Computed values

With PET-OMat-S (machine-learned potential), we obtain for Cd$_2$SeTe (P3m1, no. 156) (+1.5% (0001) biaxial strain) a lowest optical phonon at the zone centre (negative if imaginary) of 33.01 cm⁻¹.